Computed values

| Crystal | Space group | Method | Formation energy [eV/atom] |
|---|---|---|---|
| Hf3GeO8 | #215 | PBE | -3.07 |